With HISS, we obtain for interstitial Ti in monoclinic HfO2 in P21/c (net spin 0 μB at charge +4 and 1 μB at charge +3) (remark: the host also self-traps holes; such values missed their lab check) a photon energy of vertical emission on hole capture at charge +3, if radiative of 0.88 eV and a vertical photoionization energy for hole emission from charge state +4 of 3.87 eV.
Calculations on SiBr3N(CH3)2 on Si-terminated C54-TiSi2(111) with r²SCAN+rVV10//rev-vdW-DF2 (remark: the same calculation in rev-vdW-DF2 missed its lab check on binding energies) yield a ΔG_ads (harmonic approximation, 200 °C, 10 Pa) of 0.70 eV, a ΔG_ads (harmonic approximation, 300 °C, 10 Pa) of 0.99 eV and a ΔG_ads (harmonic approximation, 400 °C, 10 Pa) of 1.27 eV.
Calculations on an Os-for-Ga substitution in IGZO (InGaZnO4) in P2/m (row-ordered Ga/Zn, charge state +3, S = 1, approximately Cs symmetry) with HSE06 yield a total spin population on the Ga atoms of 0.01 electrons, a total spin population on the In atoms of 0.01 electrons, a total spin population on the O atoms of 0.75 electrons, a total spin population on the Os atoms of 1.23 electrons and a total spin population on the Zn atoms of 0.01 electrons.
Calculations on (benzene)(1,3-cyclohexadiene)ruthenium adsorbed on W(110), with half a layer of O in threefold hollows (2×1) (coverage 0.88 per nm², intact) with vdW-DF2 (remark: not checked against measurements; at best metastable, as a reacted form is lower in r2SCAN+rVV10) yield an adsorption energy (negative if bound) of -0.72 eV.
With PBEsol, we obtain for Sn-doped rutile TiO2 (1 Sn replacing Ti in 8 formula units) ((110) layer, 0% equibiaxial strain, C2/m monodomain, rutile aristotype axes a ≤ b, constant-strain conditions at 0 K) (remark: the same calculation in r2SCAN+rVV10 missed its lab check; undoped rutile TiO2 comes out much too soft) a lowest principal static dielectric constant of 174, a middle eigenvalue of the static dielectric tensor of 270 and a maximum principal static relative permittivity of 414.
Calculations on gaseous B(OH)2 with PBE0-D3(BJ) yield a B-O bond length (central atom to ligand) of 1.348 Å, an IAO partial charge of the central B atom of 0.38 e and a central-atom B charge from Bader charge analysis of 1.62 e.
Calculations on one Al atom on free-standing monolayer 1H-MoS2 with one S vacancy in the upper face, at 6% biaxial tension (where it lands from above) with r²SCAN+rVV10 (remark: this method missed its lab check) yield a height above the mid-plane of the sheet of 1.15 Å.
With r2SCAN, we obtain for cleavage fracture on (211) planes in molybdenum (Mo) in Im-3m (split where the atomic layer spacing is 1.29 Å) (remark: not checked against measurements) a Griffith work of fracture after relaxation in a 1×1 in-plane cell (both fracture surfaces together) of 6.28 J/m2, an ideal work of separation W_sep to create two unrelaxed surfaces of 6.90 J/m2, a peak tensile stress in unrelaxed cleavage of 39.5 GPa, an opening δ at σ_max of 0.66 Å and a rigid decohesion energy per bond crossing the cleavage plane of 0.66 eV.
With PBE0-D3(BJ)/SMD//B3LYP-D4, we obtain for the Zr(OH)3-NH2 + H3PO4 reaction in water (Zr–N cleavage, cluster model of an oxidized Zr nitride surface) (3 further explicit waters, etchant at 1 mol/L, a second alternative to the lowest path found, a path on which the metal first binds the new group) (remark: this method missed its lab check; rough, as a constrained structure stands in for a saddle; the metal has fewer neighbors than in many solids, so may react far more easily than its film; the metal may hold too few waters; ωB97M-V's barriers on metals are below measured ones) a largest free energy barrier at 25 °C measured from the reactants or any preceding minimum of 61.6 kJ mol⁻¹.
With r²SCAN+rVV10, we obtain for the reaction Si3H8(g) + H* → SiH3* + Si2H6(g) (exchange with a surface group; the molecule's Si atom gives one of its own H atoms to the leaving group, and takes the surface's) at a surface Si atom on H-covered pseudomorphic Si0.5Ge0.5(001)-2×1 with the in-plane lattice of Si, film strain −2.0% (slab model with a 2.36 nm² lateral cell) (remark: one random arrangement of the alloy) a lower-bound estimate of the transition structure's imaginary frequency of 39 cm⁻¹.
Calculations on an O atom (neighbours Ga at 1.78 Å (which has 3 O), Zn at 1.90 Å (4 O), Zn at 1.97 Å (5 O); 2.91 Å from the defect) at an O vacancy (charge +1; the missing O was bonded to 1 Ga and 3 Zn; nearest metals Ga at 1.8 Å, Zn at 1.9 Å, Zn at 2.1 Å, Zn at 2.6 Å and Zn at 3.3 Å) in non-crystalline In–Ga–Zn oxide with [In]:[Ga]:[Zn] = 1:3:6 with r2SCAN (remark: not checked against measurements; a learned potential made the glass; this form is never the stable one in HSE06) yield an isotropic component of the ¹⁷O hyperfine tensor of -36.8 MHz, a principal ¹⁷O HFCC (smallest in magnitude) of -20.9 MHz, a ¹⁷O HFC tensor principal value of intermediate magnitude of -21.3 MHz and a largest-magnitude principal value of the ¹⁷O hyperfine tensor of -68.2 MHz.
With ωB97M-V//ωB97X-D3(BJ), we obtain for the gas-phase ligand exchange CuCl + Si2H6 → CuH + SiH3SiH2Cl (remark: not checked against measurements; the saddle lies below the separated products) an activation enthalpy at 298 K relative to the separated reactants on the singlet surface of 13.3 kJ mol⁻¹.
With HISS, we obtain for an O vacancy with added N near the interface of amorphous HfO2 on amorphous In3GaZn2O8 (6.4 Å into the amorphous In3GaZn2O8 from interface 1) (remark: one site in one model; the glass itself may hold the carrier; includes a wider rearrangement of the stack; the same calculation in HSE06 missed its lab check) a defect level (+2/0) above EV of a-In3GaZn2O8 of 2.48 eV and a defect level (+2/-1) above EV of a-In3GaZn2O8 of 2.45 eV.
Calculations on SiMe3Cl adsorbed on Si(110), with one H on each top Si atom (coverage 0.80 per nm², intact) with r²SCAN+rVV10 (remark: not checked against measurements) yield an adsorption energy (negative if bound) of -0.30 eV.
Calculations on a two-atom system of uncharged Be and Au in free space (lowest electronic state found, relative to the separated-atom limit) with scalar-relativistic Hartree-Fock (remark: not checked against measurements) yield an interatomic potential energy U(r) at r = 0.45 Å of 703.0 eV, an interatomic potential energy U(r) at r = 0.5 Å of 516.5 eV, an interatomic potential energy U(r) at r = 0.6 Å of 296.0 eV, an interatomic potential energy U(r) at r = 0.7 Å of 178.8 eV, an interatomic potential energy U(r) at r = 0.8 Å of 110.8 eV and an interatomic potential energy U(r) at r = 0.9 Å of 68.03 eV.
Calculations on Ru(10-15): cyclo[CH2CH2CH2CH2CH2CH2]* → cyclo[CH2CH2CH2CH2CH2CH]* + H* with RPBE//rev-vdW-DF2 (remark: the reactant is unbound in this method, so this means little) yield an activation barrier relative to the adsorbed reactant of 0.75 eV.